Relaxed structures from a DFT study of Sn at the coincidence interface of Ru(0001) with Al-terminated α-Al2O3(0001)

They can include metastable forms and reference structures, such as a clean host or a free molecule. Learned potentials proposed many of the starting structures, and made any amorphous part.

A slab (Al32O48Ru84Sn), relaxed in r2SCAN with the first 28 atoms held:
165
Lattice="8.113 4.684 0 -8.113 4.684 0 0 0 35.43" pbc="T T F"
O 1.324 0.843 13.208
O 0.068 3.117 13.208
O 2.665 3.068 13.208
O -2.732 3.185 13.208
O 5.381 3.185 13.208
O -1.392 5.41 13.208
O 6.721 5.41 13.208
O -3.989 5.459 13.208
O 1.324 5.527 13.208
O 4.124 5.459 13.208
O 0.068 7.801 13.208
O 2.665 7.752 13.208
Al -1.352 2.343 13.822
Al -5.409 4.685 13.822
Al 2.704 4.685 13.822
Al -1.352 7.027 13.822
Ru 0.008 1.559 16.278
Ru 2.703 1.57 16.278
Ru -4.049 3.901 16.278
Ru -1.353 3.912 16.278
Ru 1.346 3.899 16.278
Ru 4.064 3.901 16.278
Ru 6.76 3.912 16.278
Ru -2.711 6.241 16.278
Ru 0.008 6.243 16.278
Ru 5.402 6.241 16.278
Ru 2.703 6.254 16.278
Ru 1.346 8.583 16.278
Al 0 0.001 6.502
Al -4.056 2.343 6.502
Al 4.057 2.343 6.502
Al 0 4.685 6.502
O 2.595 1.543 6.692
O 0.039 1.666 6.692
O 1.423 3.818 6.692
O -1.462 3.885 6.692
O 6.651 3.885 6.692
O -4.017 4.008 6.692
O 4.096 4.008 6.692
O -2.633 6.16 6.692
O 2.595 6.228 6.692
O 5.48 6.16 6.692
O 0.039 6.351 6.692
O 1.423 8.502 6.692
Al -1.352 2.343 7.595
Al -5.409 4.685 7.595
Al 2.705 4.685 7.595
Al -1.352 7.027 7.595
Al 1.352 2.343 7.854
Al -2.704 4.685 7.853
Al 5.409 4.685 7.854
Al 1.352 7.027 7.854
O -1.35 0.883 8.86
O -2.617 3.071 8.86
O -0.089 3.074 8.86
O -5.407 3.225 8.86
O 2.706 3.225 8.86
O -6.673 5.413 8.86
O -4.145 5.416 8.86
O 1.44 5.413 8.86
O 3.968 5.416 8.86
O -1.35 5.567 8.86
O -2.617 7.755 8.86
O -0.089 7.758 8.86
Al 0 0.001 9.742
Al -4.056 2.343 9.742
Al 4.057 2.343 9.742
Al 0 4.685 9.742
Al -1.352 2.343 10.195
Al -5.409 4.685 10.195
Al 2.704 4.685 10.195
Al -1.352 7.027 10.195
O 0.01 1.455 11.059
O 2.792 1.624 11.059
O -4.046 3.797 11.059
O 4.067 3.797 11.06
O 1.254 3.949 11.059
O -1.264 3.967 11.059
O 6.849 3.967 11.059
O 0.01 6.139 11.059
O -2.802 6.291 11.059
O 2.792 6.309 11.059
O 5.311 6.291 11.059
O 1.254 8.633 11.059
Al 1.352 2.343 12.045
Al -2.704 4.685 12.045
Al 5.409 4.685 12.045
Al 1.352 7.027 12.045
Al 0 0.001 12.317
Al -4.056 2.343 12.316
Al 4.057 2.343 12.316
Al 0 4.685 12.316
Ru 0.001 0.001 18.327
Ru -4.056 2.343 18.331
Ru -1.352 2.343 18.305
Ru 1.353 2.343 18.334
Ru 4.057 2.343 18.331
Ru -5.409 4.685 18.305
Ru -2.704 4.685 18.333
Ru 0 4.684 18.331
Ru 2.704 4.685 18.305
Ru 5.409 4.685 18.334
Ru -1.352 7.027 18.305
Ru 1.352 7.027 18.334
Ru -0.001 1.56 20.464
Ru 2.702 1.561 20.459
Ru -6.763 3.904 20.464
Ru -4.057 3.902 20.461
Ru -1.353 3.904 20.46
Ru 1.35 3.903 20.46
Ru 4.056 3.902 20.46
Ru 6.76 3.904 20.464
Ru -2.707 6.245 20.46
Ru -0.001 6.246 20.459
Ru 2.704 6.246 20.46
Ru 5.408 6.245 20.459
Ru -0.001 0 22.604
Ru -4.057 2.342 22.599
Ru -1.355 2.341 22.599
Ru 1.353 2.341 22.603
Ru 4.055 2.342 22.6
Ru -5.41 4.686 22.599
Ru -2.705 4.684 22.599
Ru -0.001 4.684 22.599
Ru 2.704 4.684 22.595
Ru 5.408 4.686 22.603
Ru -1.351 7.026 22.599
Ru 1.35 7.026 22.603
Ru -2.706 1.562 24.738
Ru -0.002 1.558 24.744
Ru 2.704 1.562 24.737
Ru -6.765 3.905 24.744
Ru -4.056 3.904 24.738
Ru -1.354 3.905 24.738
Ru 1.352 3.905 24.738
Ru 4.054 3.903 24.738
Ru 6.763 3.905 24.744
Ru -2.706 6.244 24.738
Ru -0.001 6.245 24.737
Ru 2.704 6.244 24.738
Ru 0 0.001 26.885
Ru -4.059 2.345 26.877
Ru -1.354 2.346 26.867
Ru 1.356 2.346 26.869
Ru 4.061 2.345 26.877
Ru -5.404 4.686 26.867
Ru -2.704 4.685 26.879
Ru 0 4.682 26.877
Ru 2.705 4.685 26.877
Ru 5.404 4.686 26.869
Ru -1.353 7.022 26.867
Ru 1.354 7.023 26.869
Ru -2.708 1.564 28.918
Ru 0 1.641 28.946
Ru 2.709 1.565 28.918
Ru -6.692 3.865 28.946
Ru -4.067 3.893 28.923
Ru -1.338 3.901 28.923
Ru 1.338 3.9 28.923
Ru 4.067 3.894 28.923
Ru 6.692 3.864 28.946
Ru 0 6.242 28.918
Ru -2.709 6.26 28.923
Ru 2.708 6.26 28.923
Sn 8.112 4.683 31.082

A slab (Al32O48Ru83Sn), relaxed in r2SCAN with the first 28 atoms held:
164
Lattice="8.113 4.684 0 -8.113 4.684 0 0 0 35.43" pbc="T T F"
O 1.324 0.843 13.208
O 0.068 3.117 13.208
O 2.665 3.068 13.208
O -2.732 3.185 13.208
O 5.381 3.185 13.208
O -1.392 5.41 13.208
O 6.721 5.41 13.208
O -3.989 5.459 13.208
O 1.324 5.527 13.208
O 4.124 5.459 13.208
O 0.068 7.801 13.208
O 2.665 7.752 13.208
Al -1.352 2.343 13.822
Al -5.409 4.685 13.822
Al 2.704 4.685 13.822
Al -1.352 7.027 13.822
Ru 0.008 1.559 16.278
Ru 2.703 1.57 16.278
Ru -4.049 3.901 16.278
Ru -1.353 3.912 16.278
Ru 1.346 3.899 16.278
Ru 4.064 3.901 16.278
Ru 6.76 3.912 16.278
Ru -2.711 6.241 16.278
Ru 0.008 6.243 16.278
Ru 5.402 6.241 16.278
Ru 2.703 6.254 16.278
Ru 1.346 8.583 16.278
Al 0 0.001 6.501
Al -4.056 2.343 6.501
Al 4.057 2.343 6.501
Al 0 4.685 6.501
O 2.595 1.543 6.691
O 0.039 1.667 6.691
O 1.423 3.818 6.691
O -1.462 3.885 6.691
O 6.651 3.885 6.691
O -4.018 4.009 6.691
O 4.096 4.009 6.691
O -2.633 6.16 6.691
O 2.595 6.227 6.691
O 5.48 6.16 6.691
O 0.039 6.351 6.691
O 1.423 8.502 6.691
Al -1.352 2.343 7.596
Al -5.409 4.685 7.595
Al 2.704 4.685 7.595
Al -1.352 7.027 7.595
Al 1.352 2.343 7.853
Al -2.704 4.685 7.853
Al 5.409 4.685 7.853
Al 1.352 7.027 7.853
O -1.35 0.883 8.86
O -2.617 3.071 8.86
O -0.089 3.074 8.86
O -5.407 3.225 8.86
O 2.706 3.225 8.86
O -6.673 5.413 8.86
O -4.145 5.416 8.86
O 1.44 5.413 8.86
O 3.968 5.416 8.86
O -1.35 5.567 8.86
O -2.617 7.755 8.86
O -0.089 7.758 8.86
Al 0 0.001 9.742
Al -4.056 2.343 9.742
Al 4.057 2.343 9.742
Al 0 4.685 9.742
Al -1.352 2.343 10.195
Al -5.409 4.685 10.195
Al 2.704 4.685 10.195
Al -1.352 7.027 10.195
O 0.01 1.455 11.059
O 2.792 1.625 11.06
O -4.046 3.797 11.059
O 4.067 3.797 11.059
O 1.254 3.949 11.059
O -1.264 3.967 11.059
O 6.849 3.967 11.059
O 0.01 6.139 11.06
O -2.802 6.291 11.059
O 2.792 6.309 11.059
O 5.311 6.291 11.06
O 1.254 8.633 11.059
Al 1.352 2.343 12.045
Al -2.704 4.685 12.044
Al 5.409 4.684 12.045
Al 1.353 7.027 12.045
Al 0 0.001 12.316
Al -4.057 2.343 12.316
Al 4.057 2.343 12.316
Al 0 4.684 12.316
Ru 0 0.001 18.338
Ru -4.055 2.342 18.331
Ru -1.354 2.342 18.302
Ru 1.352 2.342 18.33
Ru 4.054 2.342 18.331
Ru -5.41 4.686 18.302
Ru -2.705 4.685 18.338
Ru 0 4.687 18.331
Ru 2.703 4.685 18.309
Ru 5.408 4.686 18.33
Ru -1.352 7.027 18.302
Ru 1.351 7.027 18.33
Ru -0.002 1.563 20.465
Ru 2.699 1.562 20.469
Ru -4.06 3.902 20.46
Ru -1.354 3.905 20.46
Ru 1.347 3.903 20.459
Ru 4.054 3.902 20.459
Ru 6.756 3.904 20.465
Ru -2.709 6.246 20.46
Ru -0.002 6.248 20.469
Ru 2.702 6.248 20.459
Ru 5.406 6.244 20.469
Ru 1.349 8.586 20.465
Ru -1.363 2.349 22.593
Ru 4.052 2.343 22.606
Ru 1.354 2.35 22.598
Ru -5.404 4.687 22.594
Ru -2.709 4.685 22.599
Ru -0.004 4.685 22.606
Ru 2.7 4.685 22.596
Ru 5.394 4.687 22.598
Ru 8.109 4.685 22.627
Ru -1.359 7.017 22.594
Ru 1.351 7.018 22.597
Ru 4.053 7.026 22.606
Ru -0.005 1.59 24.695
Ru 2.701 1.563 24.745
Ru -4.061 3.901 24.741
Ru -1.356 3.907 24.741
Ru 1.345 3.908 24.741
Ru 4.048 3.901 24.741
Ru 6.73 3.89 24.694
Ru -2.713 6.246 24.742
Ru -0.005 6.244 24.745
Ru 2.702 6.245 24.741
Ru 5.402 6.248 24.745
Ru 1.37 8.574 24.695
Sn -0.004 0.002 26.931
Ru 4.054 2.346 26.901
Ru -1.39 2.386 26.901
Ru 1.381 2.386 26.901
Ru -5.36 4.694 26.9
Ru -2.709 4.685 26.896
Ru -0.004 4.683 26.899
Ru 2.699 4.686 26.895
Ru 5.352 4.694 26.902
Ru -1.376 6.979 26.899
Ru 1.367 6.978 26.903
Ru 4.049 7.029 26.899
Ru 2.702 1.565 28.937
Ru -0.006 6.243 28.937
Ru 5.4 6.248 28.937
Ru -0.005 1.672 29.032
Ru -4.074 3.893 28.955
Ru -1.34 3.9 28.956
Ru 1.33 3.9 28.955
Ru 4.065 3.894 28.956
Ru 6.662 3.852 29.031
Ru -2.713 6.265 28.955
Ru 2.703 6.265 28.956
Ru 1.441 8.534 29.032
